First-principles data

Within rev-vdW-DF2, the splitting of surface-bound SiH₄ into adsorbed SiH₃ and one hydrogen adatom on the silicon-terminated (112) face of tetragonal MoSi₂ precovered with 16.9 fluorine atoms per square nanometer (periodic surface cell of 1.24 square nanometres) (remark: this method missed its lab check on clean surfaces' barriers; the surface itself rearranges; the layer has a lower arrangement that the search missed; the layer rearranges into a higher form than its reference, and a lower one may exist; may include a further rebuilding of the surface) is found to have an activation barrier from the adsorbed reactant of 1.69 eV. Within rev-vdW-DF2, the surface reaction CH₂N(a) → HCN(a) + H(a) on the Al termination of θ-CuAl₂(001) in the presence of preadsorbed N (8.2 atoms per nm²) (periodic surface cell of 1.46 square nanometres) (remark: this method missed its lab check on clean surfaces' barriers; the surface itself rearranges; the layer rearranges into a higher form than its reference, and a lower one may exist; the layer has a lower arrangement that the search missed; the search may have missed a lower arrangement of the layer; may include a further rebuilding of the surface) is found to have an activation barrier from the adsorbed reactant of 1.05 eV. the reaction Rh(C2H4)2(Cp)* → Rh(C2H4)(Cp)* + C2H4* on Rh(211) precovered with 11.2 H per nm² (periodic surface cell of 1.78 square nanometres) was studied in rev-vdW-DF2 (remark: this method missed its lab check on clean surfaces' barriers; an adsorbate's ring lies on the surface, and has nearly left its metal; an adsorbed state may be short-lived; further bonds break past the saddle), where its activation barrier from the adsorbed reactant equals 0.01 eV. the reaction MoH2(EtCp)2* → MoH2(cyclo[C(CH2CH2)CHCHCHCH])(EtCp)* + H* on Mo(110) precovered with 9.1 CO per nm² (periodic surface cell of 1.75 square nanometres) was studied in rev-vdW-DF2 (remark: this method missed its lab check on clean surfaces' barriers; an adsorbate's ring lies on the surface, and has nearly left its metal; an adsorbed state may be short-lived; the barrier may be far too high, as the path may not begin at the reactant's lowest pose), where its activation barrier from the adsorbed reactant equals 2.45 eV. SiBrCH₃* → SiCH₃* + Br* on the Si-terminated Mo₅Si₃(110) surface was studied in rev-vdW-DF2 (remark: this method missed its lab check), where its activation barrier from the adsorbed reactant equals 0.49 eV. the reaction CH3NH2* → CH3NH* + H* on Al-terminated D023-ZrAl3(110) was studied in r²SCAN+rVV10//rev-vdW-DF2 (remark: the same calculation in rev-vdW-DF2 missed its lab check; a stray imaginary mode, so a lower structure may lie near), where its activation barrier from the adsorbed reactant equals 1.23 eV and its energy of the transition state relative to the gas-phase reactant equals -0.02 eV. Within rev-vdW-DF2, the reaction Hf(NH3)CpCl3* → Hf(HCl)(NH2)CpCl2* on Hf/N-terminated HfN(100) (remark: this method missed its lab check; an adsorbate's ring lies on the surface, and has nearly left its metal; the barrier may be far too high, as the path may not begin at the reactant's lowest pose; a reactant or product has no intact minimum; further bonds break past the saddle) is found to have an activation barrier from the adsorbed reactant of 2.05 eV. the reaction AlH3(N(CH3)3)* → AlH3* + N(CH3)3* on Al-terminated RuAl(100) precovered with 2.5 Me-amd per nm² (1.61 nm² cell, Me-amd: N,N'-dimethylacetamidinate) was studied in RPBE//rev-vdW-DF2 (remark: only an estimate, as no saddle converged; the top lies below the separated reactants or products), where its activation barrier from the adsorbed reactant equals -0.02 eV. Within RPBE//rev-vdW-DF2, the reaction AlCpI2* → AlCpI* + I* on Al/Rh-terminated RhAl(110) (remark: an adsorbate's ring lies on the surface, and has nearly left its metal) is found to have an activation barrier from the adsorbed reactant of 0.14 eV. the reaction Ru(CH2CHCHCH2)(CO)3* → Ru(CH2CHCHCH)(CO)3* + H* on Ru(0001) precovered with 10.1 H per nm² (1.59 nm² cell) was studied in RPBE//rev-vdW-DF2 (remark: a ligand is bound by another atom than usual; the search may have missed a lower arrangement of the layer), where its activation barrier from the adsorbed reactant equals 0.65 eV. the reaction acac* → CH3C(CH)O* + CH3CO* on Al-terminated NiAl(100) (acac: acetylacetonate) was studied in rev-vdW-DF2 (remark: this method missed its lab check; the barrier may be too low, as DFT didn't follow the whole path), where its activation barrier from the adsorbed reactant equals 0.42 eV. Within r²SCAN+rVV10//rev-vdW-DF2, H elimination from adsorbed SiH₄ to adsorbed SiH₃ on Si-terminated CoSi₂(111) carrying 4.0 Cp/nm² (periodic surface cell of 1.49 square nanometres) (remark: the same calculation in rev-vdW-DF2 missed its lab check on clean surfaces' barriers; the layer has a lower arrangement that the search missed; the barrier may be too high, as the path starts above the reactants' lowest state; the saddle has no imaginary mode on a rigid slab; the layer rearranges into a higher form than its reference, and a lower one may exist; DFT didn't follow the whole path) is found to have an activation barrier from the adsorbed reactant of 0.61 eV and an energy of the transition state relative to the gas-phase reactant of 0.34 eV. Within optB88-vdW//rev-vdW-DF2, the reaction Ni(cyclo[C(CHCH3)CHCHCHCH])(EtCp)* → Ni(EtCp)* + cyclo[C(CHCH3)CHCHCHCH]* on Al-terminated Ni2Al3(10-11) (remark: the same calculation in rev-vdW-DF2 missed its lab check) is found to have an activation barrier from the adsorbed reactant of 0.32 eV. Within rev-vdW-DF2, the dissociation of adsorbed SiH₂I₂ into adsorbed SiHI₂ and H on the I-covered, Si-terminated Mo₃Si(110) surface (5.9 I nm⁻²) (periodic surface cell of 1.35 square nanometres) (remark: this method missed its lab check on clean surfaces' barriers; the layer rearranges into a higher form than its reference, and a lower one may exist) is found to have an activation barrier from the adsorbed reactant of 0.95 eV and a reverse activation barrier from the separately adsorbed products of 0.38 eV. IrO(hfac)* → Ir(hfac)* + O* on Ir(100) (hfac: hexafluoroacetylacetonate) was studied in RPBE//rev-vdW-DF2 (remark: the barrier may be far too high, as the path may not begin at the reactant's lowest pose), where its activation barrier from the adsorbed reactant equals 0.84 eV. Within rev-vdW-DF2, the reaction Si2Cl6* → 2 SiCl3* on Ni/Si-terminated NiSi(111) precovered with 7.8 Ni per nm² (periodic surface cell of 1.16 square nanometres) (remark: this method missed its lab check on clean surfaces' barriers; an adsorbed state may be short-lived; the path may rise further; only an estimate, as no saddle converged; the top lies below the separated reactants or products) is found to have an activation barrier from the adsorbed reactant of -0.07 eV.